Within r2SCAN, YTa3O9 [P21/m, No. 11] is found to have a formation energy of -3.31 eV/atom.